crystal; symmetry; case; theory; remark; isotropic ⁶⁷Zn hyperfine coupling a [MHz]; axial ⁶⁷Zn hyperfine coupling b (A∥ = a + 2b) [MHz]
wurtzite ZnO; P63mc; Ag on Zn's site next to N on O's site, charge +3, spin 1/2, about Cs symmetry, nucleus: Zn with 3 O at 1.89 to 1.93 Å, 2.82 Å from the atom with the most spin, mean of 2 alike; DD-PBE0 on HSE06 geometries; the isotropic part lacks core polarization; 3.03; 1.10